DFT results

When NiLiH$_3$ (R$\bar{3}$m, No. 166) is calculated with HSE, the density of states within about 0.4 eV of the Fermi level is 0.112 states/eV per atom.

We ran optB88-vdW on Sn$_2$Cu$_9$Mg (R$\bar{3}$m, No. 166) and found that its density of states within about 0.4 eV of the Fermi level is 0.335 states/eV per atom.

We ran LDA on Al$_5$Ag$_4$Ni (Pm, No. 6) and found that its density of states within about 0.4 eV of the Fermi level is 0.284 states/eV per atom.

When NiMn2Te4 (I41/amd) is calculated with GGA-PBEsol, the density of states within about 0.4 eV of the Fermi level is 0.647 states/eV per atom, the spin polarisation near the Fermi level is -22.05 % and the largest spin moment on one atom is 2.738 μB.

When a neutral Cu vacancy in MgSc4PtCu2 (R-3m) (32-atom cell) is calculated with r²SCAN, the density of states within about 0.4 eV of the Fermi level is 0.751 states/eV per atom.

When Pt$_4$MoV (Pmmm, No. 47) is calculated with r²SCAN, the density of states within about 0.4 eV of the Fermi level is 0.632 states/eV per atom.

We ran r²SCAN on neutral H$_{\mathrm{i}}$ in ZnRuTi$_2$ (P4/mmm, No. 123) (simulation box of 32 atoms) and found that its density of states within about 0.4 eV of the Fermi level is 0.494 states/eV per atom.

When P substituting for O in cubic ReO3 (Pm-3m) (1 in 24) is calculated with AM05, the density of states within about 0.4 eV of the Fermi level is 0.282 states/eV per atom.

When neutral Pt$_{\mathrm{Sn}}$ in SnPtSc$_2$ (P2$_1$/m, No. 11) (simulation box of 32 atoms) is calculated with HSE, the density of states within about 0.4 eV of the Fermi level is 0.327 states/eV per atom.

When Ti substituting for Zr in ScHfZr2N (P2/m) (1 in 12) is calculated with mBEEF, the density of states within about 0.4 eV of the Fermi level is 0.879 states/eV per atom.

When neutral V$_{\mathrm{Pt}}$ (5-fold site) in Pt$_3$ZrCa$_2$Ge$_4$ (P$\bar{4}$m2, No. 115) (simulation box of 30 atoms) is calculated with OFR2, the density of states within about 0.4 eV of the Fermi level is 0.450 states/eV per atom.

We ran GGA-PBEsol on neutral Ga$_{\mathrm{Hf}}$ (site 2 of 2) in GaCuHf$_4$C$_2$ (P$\bar{6}$m2, No. 187) (simulation box of 32 atoms) and found that its density of states within about 0.4 eV of the Fermi level is 0.446 states/eV per atom.

When neutral Mn$_{\mathrm{Au}}$ (site 3 of 5) in Ag$_3$Au$_{12}$Mn (P4/mmm, No. 123) (simulation box of 32 atoms) is calculated with LDA, the density of states within about 0.4 eV of the Fermi level is 0.355 states/eV per atom, the spin polarisation near the Fermi level is -12.57 %, the net spin moment of the cell is 12.89 μB and the largest spin moment on one atom is 4.088 μB.

We ran r²SCAN+SOC on La$_{\mathrm{Sr}}$ (14-fold site) in Ga$_5$InSr$_3$Ba$_2$ (P$\bar{6}$m2, No. 187) (1/12 substitution) and found that its density of states within about 0.4 eV of the Fermi level is 0.540 states/eV per atom.

When Hg$_{\mathrm{Ga}}$ in GaCr$_2$C MAX phase (1/8 substitution) is calculated with HSE (remark: doubtful: the cell isn't fully relaxed), the density of states within about 0.4 eV of the Fermi level is 0.284 states/eV per atom, the spin polarisation near the Fermi level is 5.18 %, the net spin moment of the cell is 44.45 μB and the largest spin moment on one atom is 2.767 μB.

When Mn$_{\mathrm{Ni}}$ in NiSc$_2$La (P4/mmm, No. 123) (1/8 substitution) is calculated with HSE, the density of states within about 0.4 eV of the Fermi level is 0.852 states/eV per atom.

When neutral V$_{\mathrm{Rh}}$ (site 2 of 3) in PtRh$_3$Y$_4$ (P4/mmm, No. 123) (simulation box of 32 atoms) is calculated with r²SCAN, the density of states within about 0.4 eV of the Fermi level is 0.488 states/eV per atom.

We ran r²SCAN+SOC on Pt$_{\mathrm{Rh}}$ (site 2 of 3) in GaRh$_4$La$_2$As$_3$ (C222, No. 21) (1/12 substitution) and found that its density of states within about 0.4 eV of the Fermi level is 0.632 states/eV per atom.

When W$_{\mathrm{Ti}}$ (site 3 of 3) in Pd$_4$RhTi$_5$ (P4/mmm, No. 123) (1/20 substitution) is calculated with r²SCAN+SOC, the density of states within about 0.4 eV of the Fermi level is 1.095 states/eV per atom.

We ran LDA on CaCdGe (P4/nmm) and found that its density of states within about 0.4 eV of the Fermi level is 0.282 states/eV per atom.

We ran HSE12s on Al$_2$Mo$_4$WTa (R$\bar{3}$m, No. 166) and found that its density of states within about 0.4 eV of the Fermi level is 0.818 states/eV per atom.

We ran LDA on MoNbB$_2$ (Amm2, No. 38) and found that its density of states within about 0.4 eV of the Fermi level is 0.382 states/eV per atom.

We ran GGA-PBEsol on neutral V$_{\mathrm{Sn}}$ (next to 6 Nb and 6 Sn) in TiNbCSn (P$\bar{6}$m2, No. 187) (simulation box of 32 atoms) and found that its density of states within about 0.4 eV of the Fermi level is 0.498 states/eV per atom.

We ran HSEsol on Ca3Au2Zn9 (C2/m) and found that its density of states within about 0.4 eV of the Fermi level is 0.326 states/eV per atom.

When Ag$_{\mathrm{Ir}}$ (next to 11 Ir and 1 W) in Ir$_8$W (I4/mmm, No. 139) (1/24 substitution) is calculated with BLYP, the density of states within about 0.4 eV of the Fermi level is 0.809 states/eV per atom.

We ran optB86b-vdW on In$_{\mathrm{Sn}}$ in Sn$_2$Pt$_4$LaCa (P$\bar{6}$m2, No. 187) (1/8 substitution) and found that its density of states within about 0.4 eV of the Fermi level is 0.499 states/eV per atom.

We ran GFN1-xTB (tight binding) on ordered Zr$_{0.5}$Ti$_{0.5}$Se$_2$ (P2/m, No. 10) and found that its density of states within about 0.4 eV of the Fermi level is 1.222 states/eV per atom.

When Zr2Ir3In2 (R-3m) is calculated with vdW-DF, the density of states within about 0.4 eV of the Fermi level is 0.368 states/eV per atom.

When CoRu$_5$Ta$_4$ (C2/m, No. 12) is calculated with HSE, the density of states within about 0.4 eV of the Fermi level is 0.273 states/eV per atom.

When Ga$_3$Ag$_3$Ca (P2$_1$/m, No. 11) is calculated with HSE, the density of states within about 0.4 eV of the Fermi level is 0.310 states/eV per atom.

We ran r²SCAN+rVV10 on Ga$_{13}$Mg$_3$ (Amm2, No. 38) (remark: doubtful) and found that its density of states within about 0.4 eV of the Fermi level is 0.382 states/eV per atom.

When Pd$_{\mathrm{Rh}}$ (site 2 of 2) in AgRh$_5$La$_8$ (I$\bar{4}$, No. 82) (1/10 substitution) is calculated with rev-vdW-DF2, the density of states within about 0.4 eV of the Fermi level is 0.690 states/eV per atom.